Simulation summary

Calculations on the ligand transfer F* + CH3OH → OCH3* + HF, which hands OCH3 to a top Ga atom (originally bonded to 3 F and 2 O) on F-terminated β-Ga₂O₃(010) (11.6 F/nm²) (1.37 nm² surface cell) with r²SCAN+rVV10 (remark: this method missed its lab check on barriers; the surface is metastable, as it has a lower form) yield an activation energy E_a, referenced to the adsorbed state of 1.18 eV, an energy of the transition state relative to the isolated reactants of -0.67 eV, a reverse barrier height referenced to the adsorbed products of 0.79 eV and an E_a,overall (largest rise from any state to a later one, incl. desorption) of 1.67 eV. Calculations on a C atom (bonded to H, 2 C and Sc; C-C 1.42 Å, C-Sc 2.46 Å; one of 8 alike) of intact adsorbed Sc(MeCp)3 on (101) surface of α-cristobalite SiO₂ with a single-silanol density of 4.9 nm⁻² (adsorption density 0.61 nm⁻²) with HSE06 ΔSCF on r²SCAN+rVV10 geometries (remark: not checked against measurements; partly dissociated, with a bond stretched by over 18%) yield a core-level C 1s binding-energy shift (relative to C bonded to H, 2 C and Sc in gaseous Sc(MeCp)3, a mean over 8 such atoms) of -0.16 eV.